Calculated properties

- perovskite KMgF3 in Pm-3m: GGA-PBEsol density 3.132 g/cm3, average nearest-neighbor distance 2.164 angstrom, lattice parameter a 3.996 angstrom, ⟨d⟩ from the K site to its 12 NNs 2.826 angstrom; vs experiment: density = 3.15 g/cm³ (perovskite, single crystal, 293 K, bulk density), a = 3.989 Å (cubic perovskite)
- Cu2CaSnSe4 in I-42m: GGA-PBEsol density 4.938 g/cm3, average nearest-neighbor distance 2.495 angstrom, lattice parameter a 6.090 angstrom, cell length c 10.91 angstrom, ⟨d⟩ from the Ca site to its 4 NNs 2.825 angstrom
- ordered In2S1.5Te1.5 in P2/m: PBE+D3(BJ) density 5.923 g/cm3, average nearest-neighbor distance 2.689 angstrom, lattice parameter a 7.036 angstrom, cell parameter along the b axis 3.969 angstrom, cell length c 9.577 angstrom, β angle of the conventional unit cell 100.5 deg
- SrCaHf2O6 in P4mm: r²SCAN density 7.009 g/cm3, average nearest-neighbor distance 2.136 angstrom, lattice parameter a 4.075 angstrom, cell length c 8.284 angstrom, ⟨d⟩ from the Hf site to its 6 NNs 2.055 angstrom